crystal & space group & system & method & remark & result \\
\hline
the reaction Mo(CH2CHCH2)4* → Mo(CH2CHCH2)3(CH2CHCH)* + H* on Mo(110) & - & - & r2SCAN+rVV10//rev-vdW-DF2 & this method puts whole depositions too far uphill & ΔE of reaction with adsorbates at infinite separation -4.67 eV \\
amorphous HfO₂ with 6.7×10¹⁴ OH/cm² & - & reaction [C5H7O2]* + MoCl5 → Cl* + [C5H7O2]MoCl4* at a full inhibitor layer of acetylacetone (enol) (bound by Hacac + OH* → C5H7O2* + H2O; 3.3 per nm²), less one molecule per cell,, surface cell area 1.19 nm² & optB88-vdW//r2SCAN+rVV10 & not checked against measurements; one patch of a glass that a learned potential made & E(adsorbed products) − E(separated reactants) -0.38 eV \\
amorphous gallium zinc oxide with an atomic Ga:Zn ratio of 5:1 & - & Zn atom (neighbours O at 1.90, 1.91 and 1.99 Å; nearest metal Zn at 2.94 Å; 2.82 Å from the defect) at interstitial H (charge +1; as a hydroxyl; nearest metals Zn at 2.4 Å, Ga at 2.6 Å, Ga at 2.6 Å, Zn at 2.8 Å and Zn at 2.8 Å) & LAK ΔSCF on r2SCAN geometries & not checked against measurements; a learned potential made the glass; without the cell's charged background, about 0.2 eV higher per unit of positive charge & Zn 2p core-level binding energy shift relative to the Zn average in the defect-free film 0.63 eV \\
gaseous RhCl(CO)3 & - & name: tricarbonylchlororhodium & ωB97X-D3(BJ) & - & Rh–Cl distance 2.313 angstrom; shortest centre–ligand Rh–C bond distance 1.866 angstrom; max. central atom-ligand distance d(Rh-C) 1.950 angstrom; smallest angle between two Rh–C bonds at the same Rh atom 93 deg; maximum bond angle θ(C-Rh-C) 173 deg; narrowest C–Rh–Cl angle 87 deg \\
initially bare TiN(100), then modified (N replaced by 3 Cl: 2.8 per nm²) & - & recoil ejection of Cl from the surface, 6.832 eV Cl recoil perpendicular to and away from the surface, outermost site, 2 Cl–Ti surface bonds, cell area 0.71 nm², 0 K, one run & r2SCAN molecular dynamics & the fragment may still share charge with the slab where its flight was stopped & magnetic moment from the spin density inside the Cl's atomic spheres at a simulation time of 75.65 fs 0.19 Bohr magnetons; magnetic moment from the spin density inside the Cl's atomic spheres at a simulation time of 93.2 fs 0.25 Bohr magnetons; magnetic moment from the spin density inside the Cl's atomic spheres at a simulation time of 109.17 fs 0.29 Bohr magnetons \\
Ge(OH)₃-GeH₃ + HO₂⁻ reaction (aqueous Ge-Ge oxidation, cluster model of Ge) & - & extra explicit H2O: 3, etchant: 1 mol/L, reaction type: multistep oxidation & ωB97M-V/SMD//B3LYP-D4 & this method missed its lab check & reactant-complex free energy at 25 °C, referenced to the free reactants 8.5 kJ/mol; ΔG_TS1 relative to the sum of the isolated reactants (Ge–O bond making, T = 25 °C) 26.0 kJ/mol; Gibbs energy of the addition intermediate at 25 °C measured from the isolated reactants 4.4 kJ/mol; free energy of the product complex with respect to the isolated reactants at 25 °C -364.4 kJ/mol \\
free pair of neutral rubidium and lutetium atoms & - & unrestricted formalism, lowest electronic state obtained & scalar-relativistic r2SCAN & - & expectation value of the total spin-squared operator S² at r = 0.8 Å 0.00; expectation value of the total spin-squared operator S² at r = 0.9 Å 0.00; expectation value of the total spin-squared operator S² at r = 1 Å 0.00; expectation value of the total spin-squared operator S² at r = 1.1 Å 2.01; expectation value of the total spin-squared operator S² at r = 1.2 Å 1.01; expectation value of the total spin-squared operator S² at r = 1.3 Å 1.01 \\
SiH₃N(CH₃)₂* → SiH₂N(CH₃)₂* + H* on W(110) & - & - & harmonic transition-state theory on r2SCAN+rVV10//rev-vdW-DF2 & the same calculation in rev-vdW-DF2 missed its lab check on barriers; it probably has a faster way to split & log10 of the rate constant of the forward reaction in s⁻¹ at 200 °C 12.6; log10 of the rate constant of the forward reaction in s⁻¹ at 300 °C 12.7; log10 of the rate constant of the forward reaction in s⁻¹ at 400 °C 12.8; log10 of the backward rate constant in site⁻¹ s⁻¹ at 300 °C and unit coverages 9.7; log10 of the reactive sticking coefficient at 300 °C 0.0 \\
shorted FeCAP made of (001)-oriented Pca21 Hf₀.₅Zr₀.₅O₂ and W(110) electrodes & - & 8 cation monolayers of ordered alloy, misfit taken up by straining the bcc W, abrupt interfaces, no domain walls, 1/2 ML of F added at the top interface (ML = one per outermost cation), downward polarization referred to cubic fluorite & RPBE on r2SCAN+rVV10 geometries & not checked against measurements; includes any change in the interface's reconstruction & energy change from the stoichiometric interface (relative to F2 at 0 K, uncorrected) -3.31 eV per F added \\
Ru & P6₃/mmc & Bᵢ diffusion, highest TS for [001] diffusion, B–Ru coordination number 3 & r²SCAN & - & partial charge on boron from Bader analysis 0.70 e; volume of the B atom's Bader basin 4.9 Å3 \\
bare Cu(111) versus methylated amorphous SiO₂ (a model of SiOCH), with 2.8 Si-CH₃ and 1.4 OH per nm² & - & initial uptake of bis(ethylcyclopentadienyl)ruthenium after the inhibitor diethyl sulfide (100 Pa; a full layer wherever it stays), P_prec = 10 Pa & transition-state theory on r2SCAN+rVV10 (no better than guessing on published processes) & this method missed its lab check on sticking probabilities; first steps on ideal surfaces, not a film's selectivity; one patch of a glass that a learned potential made; the limits are for a further step that takes 1 s or no time; the slab may have a lower form; this approach missed its lab check on selectivity; uptake on Cu(111) is rough; uptake on SiOCH may be too high & lower bound on the uptake rate on Cu(111) relative to that on SiOCH at 150 °C, as log10 16.4; log10(uptake rate on Cu(111) / uptake rate on SiOCH) at 150 °C, upper limit 22.8 \\
amorphous CaMgSi₂O₆ with one added K atom & - & Fermi level at the middle of the band gap & r²SCAN & not checked against measurements; a learned potential made the glass & charge state with the lowest formation energy 1 e \\